Simulation summary

We ran rev-vdW-DF2 on WTaSe₃Te in P3m1 (+2.4% biaxial strain parallel to (0001)) and found that its cell volume per atom is 23 A^3/atom.
When tetragonal hafnium oxide (+3% biaxial strain parallel to (001)) is calculated with GGA-PBEsol, the strain energy Es is 34.61 meV atom⁻¹ and the average in-plane stress (tensile positive) is 16.73 GPa.
We ran DFT-LDA on Hf₂NbCr₂N₅ in R3m (-3% biaxial strain parallel to (0001)) and found that its cell volume per atom is 9 A^3/atom.
When beta-molybdenum disilicide in P6₂22 is calculated with DFT-LDA, the shear modulus (VRH average) is 161.8 GPa, the Hill-averaged Young's modulus is 392.3 GPa, the elastic modulus C11 is 444.6 GPa, the elastic modulus C12 is 84.51 GPa, the elastic modulus C13 is 134.6 GPa and the elastic modulus C33 is 452.7 GPa. In experiments on MoSi2 (I4/mmm), the Young's modulus is 420 GPa. In experiments on MoSi2 (tetragonal, I4/mmm), the shear modulus is 166.5 GPa (sample density 6.041 g/cm3, about 97% dense).
We ran HSE06@PBE on double perovskite Cs₂AgInF₆ in Fm-3m ([001] axis strained uniaxially by +1.5%) and found that its calculated minimum direct band gap is 4.001 eV.
When ZnNiPCl in I-4m2 (P = 3 GPa) is calculated with GGA-PBE, the calculated energy band gap is 0.0 eV.
We ran GGA-PBEsol on PZT 50/50 in I4/m and found that its reciprocal of the direction-averaged inverse hole effective mass is 0.660 mₑ.
We ran PET-MAD-S 1.6 (machine-learned potential) on InGaBSb3 in Imm2 (remark: without LO-TO splitting) and found that its highest Γ-point phonon frequency is 495 cm-1.